According to HISS, ReNi8 (space group I4/mmm) has a calculated band gap of 0.0 eV. At the r²SCAN level, ZrAuZn4 (space group P6/mmm) shows a density of states within about 0.2 eV of the Fermi energy of 0.392 states/eV per atom, a free-carrier plasma energy averaged over all directions of 5.355 eV, an intraband plasma frequency ω_p (E ∥ ab) of 4.732 eV, an intraband plasma frequency ω_p (E ∥ c) of 6.423 eV, an orientationally averaged ρλ figure of merit of 12.08 10⁻¹⁶ Ω m² and a product of resistivity and electron mean free path in the ab plane of 14.78 10⁻¹⁶ Ω m². According to DFT-LDA, BaMgC2O6 (space group R-3) (constrained to the SrMgC2O6 lattice) has a calculated minimum direct band gap of 4.008 eV. At the WC level, rock-salt titanium mononitride (space group Fm-3m) ((111) in-plane biaxial strain of -1.2%) shows a density of states within about 0.2 eV of the Fermi energy of 0.407 states/eV per atom and a Fermi-surface average of v_F of 7.188 10⁵ m/s. At the WC level, Ni3Sb (space group I4/mmm) shows a density of states within about 0.2 eV of the Fermi energy of 0.768 states/eV per atom and a Fermi-surface average of v_F of 3.849 10⁵ m/s. According to r²SCAN, LaAgCuGa3 (space group P-6m2) has a density of states within about 0.2 eV of the Fermi energy of 0.289 states/eV per atom, a free-carrier plasma energy averaged over all directions of 5.236 eV, an intraband plasma frequency ω_p (E ∥ ab) of 5.290 eV, an intraband plasma frequency ω_p (E ∥ c) of 5.127 eV, an orientationally averaged ρλ figure of merit of 14.84 10⁻¹⁶ Ω m² and a product of resistivity and electron mean free path in the ab plane of 14.43 10⁻¹⁶ Ω m². At the r²SCAN level, Sr2SbAsH2 (space group Pm) shows a calculated band gap of 0.6 eV. At the r²SCAN level, NbTiSi4 (space group Amm2) shows a formation energy per atom of -0.5 eV atom⁻¹. According to WC, ordered Cs0.75K0.25I (space group Cmmm) has a cell volume per atom of 53 Å3/atom. According to GGA-PBEsol, AcKSe2 (space group R-3m) ((0001) in-plane biaxial strain of -2%) has a lowest optical-branch frequency at the BZ center (negative for an imaginary mode) of 86.96 cm⁻¹, a ⟨ε_∞⟩ of 5.156, a long-wavelength refractive index n_∞ averaged over polarisation directions of 2.271 and an optical anisotropy Δn (n_e − n_o) of -0.284. According to GGA-PBEsol, HfNiPb (space group F-43m) (remark: without LO-TO splitting) has a top zone-centre optical mode of 217 cm⁻¹. At the GGA-PBEsol level, Zr3PdAl3Si2 (space group P-62m) shows a calculated density of 5.722 g/cm3, a ⟨d_NN⟩ of 2.630 Å, an a-axis lattice constant of 6.681 Å, a lattice parameter c of 3.883 Å and a Pd-site bond length averaged over the 9 nearest neighbours of 2.639 Å. According to GGA-PBEsol, Zr3Ti6CN2 (space group C2/m) has a formation energy per atom of -0.9 eV atom⁻¹. At the HISS level, InSb (space group I4/m) (on the lattice of InBi) (remark: doubtful) shows a density of states within about 0.2 eV of the Fermi energy of 0.454 states/eV per atom. When unstrained AuAl2 (Fm-3m) is measured, the band gap is 0 eV (a metal, no gap). According to HSEsol+SOC, fluorite-type purple gold ((111) in-plane biaxial strain of -0.5%) has a calculated band gap of 0.0 eV. According to evGW0@r²SCAN, HgZn3SeTe3 (space group R3m) (on the lattice of HgZn3STe3) has a calculated band gap of 0.9 eV.